Computed values

PBEsol run on KNi2Se2 (I4/mmm), point defect Mg_Ni, 1 out of 10 finished: substitution energy E_sub = -1.24 eV
LDA run on GeC (P-6m2), point defect v_Ge (q = 0), germanium-rich, 36 atoms/cell (remark: doubtful: it includes the strain energy of another functional's geometry) finished: formation energy = 3.22 eV
PBE run on ordered GaSe0.5S0.5, point defect Ga_Se (q = 0) in a sheet, 36 atoms/cell finished: thickness d from the bottommost to the topmost atom = 4.859 Å, average outward breathing displacement of the defect's nearest neighbours = 0.192 Å, maximum host-atom displacement = 0.219 Å
PBEsol run on Pt3TeSe3S2 (R3) finished: density ρ = 9.293 g/cm³, ⟨d_NN⟩ = 2.470 Å, cell length a = 6.469 Å, lattice constant c = 14.99 Å, average bond length from Se to its 3 closest atoms = 2.513 Å, average bond length from Te to its 3 closest atoms = 2.639 Å
LDA run on Ni2MnGa (I4/mmm), (100) face, film thickness 7.5 Å finished: electron work function = 4.52 eV
MACE-MPA-0 (machine-learned potential) run on Si3CO8 (C2) finished: v_t (polycrystal) = 4.382 km s⁻¹, elastic Debye temperature θ_D = 612.6 K
LDA run on awaruite (Ni3Fe) finished: cell length a = 3.447 Å, density ρ = 9.402 g/cm³, ⟨d_NN⟩ = 2.437 Å, separation of the closest pair of atoms = 2.437 Å; vs measured: a = 3.552 Å (ordered Cu3Au type)
r²SCAN run on HgGeCl6, sheet finished: ionization energy = 7.81 eV
PBEsol run on AgAl6 (R-3) finished: mean density of states in a window of roughly ±0.4 eV centred on E_F = 0.378 states/eV per atom
MACE-MPA-0 (machine-learned potential) run on Ni5PtSi3 (Amm2) (remark: doubtful: it relaxed to a cell whose proportions differ from the given one's by over 8%) finished: bulk elastic modulus = 183 GPa
PET-OMat-S (machine-learned potential) run on MoSBr (F-43m), (001) surface, 10.1 Å film finished: surface energy per unit area = 0.24 J m⁻²
PBEsol run on Sn4GeSeTe4 (R3m), (11-20) face, film thickness 4.3 Å finished: calculated band gap = 0.69 eV
r²SCAN run on RuAl2 (I4/mmm), (110) face, film thickness 4.5 Å finished: ⟨d_NN⟩ = 2.560 Å, separation of the film's two opposite outermost atomic planes = 2.253 Å, separation of the closest pair of atoms = 2.560 Å
WC run on Zn3Ga2O6 (Cm) finished: calculated band gap = 0.78 eV
PBEsol run on ZnSe (I-4m2), point defect O_i (q = 0), (001) biaxial strain ε = +1.2%, 32-atom cell, Se-rich limit finished: formation energy = 0.08 eV
PBE run on GaTe, point defect Se_Te in a sheet, 1 out of 18 finished: cell length a = 4.113 Å, thickness d from the bottommost to the topmost atom = 5.113 Å, mean dopant–neighbour distance over the 3 closest atoms = 2.538 Å, relative change in area per atom = -0.820 %
PBEsol run on CsAg2I3 (Cmcm) finished: ε_∞ (isotropic average) = 4.316, long-wavelength index of refraction (isotropic average) = 2.078
r²SCAN+D3(BJ) run on chalcopyrite CuGaSe2 (I-42d), (110) face, film thickness 7.9 Å (remark: doubtful: it includes the strain energy of another functional's geometry) finished: surface energy per unit area = 0.59 J m⁻²
PBE run on B2AlN3 (I-4m2), (100) surface, 8.2 Å film finished: surface energy per unit area = 1.94 J m⁻²
PBEsol run on Rb2Al2As2O7 (Imm2), N substituting for O (3-fold site), 14.3% N finished: total spin magnetic moment of the cell = 1 Bohr magnetons, highest spin magnetic moment among all atomic sites = 0.559 Bohr magnetons
RPBE run on ordered TiGe0.5Si1.5 (C2), (100) face, film thickness 8.4 Å (remark: doubtful: it includes the strain energy of another functional's geometry) finished: surface energy per unit area = 1.59 J m⁻²
MACE-MPA-0 (machine-learned potential) run on Zr2HfSiO8 (Cmm2), point defect Hf_Zr (q = 0) (site 1 of 2), 24-atom cell, μ_i = μ_i(pure element) finished: formation energy = -0.60 eV
PET-OMat-S (machine-learned potential) run on Ag2InSn (P21/m) (remark: doubtful: it relaxed to a cell whose proportions differ from the given one's by over 8%) finished: G_VRH = 8.35 GPa, isotropic Young's modulus in the Voigt–Reuss–Hill (VRH) scheme = 23.85 GPa, Poisson's ratio (Hill) = 0.427, longitudinal sound velocity v_l (polycrystalline) = 2.793 km s⁻¹, v_t (polycrystal) = 0.995 km s⁻¹, elastic Debye temperature θ_D = 119.9 K
PBE+D3(BJ) run on Bi2InSbTe6 (Cm), isolated sheet, 1 monolayer finished: formation energy per atom = -0.11 eV per atom
PBEsol run on AgGaNBr (R3m), Ge substituting for Ga, 1 in 7 finished: calculated HOMO-LUMO gap = 0.000 eV
PBEsol run on TaNb2P3 (Cc), (010) surface, 7.0 Å film finished: surface energy per unit area = 2.61 J m⁻²
PBEsol run on BaSiN2 (Cmce), (001) face, film thickness 7.6 Å finished: surface energy per unit area = 1.47 J m⁻²
HSE06@PBE run on InAl2P3 (P3m1) finished: calculated E_g^dir = 2.542 eV
PBE run on ScAlB2N4 (Pm) finished: ε_∞ (isotropic average) = 6.287
PBEsol run on Zn2SSe (Cm), (010) surface, 5.8 Å film finished: surface energy per unit area = 0.49 J m⁻²
LDA run on L12 ZrIr3 (Pm-3m), (111) surface, 6.9 Å film finished: electron work function = 4.85 eV
PBE run on orthorhombic tridymite (SiO2) (C2221), (110) face, film thickness 8.8 Å finished: ionization energy = 7.16 eV; vs measured: SiO2 (amorphous): ionisation energy 9.4 eV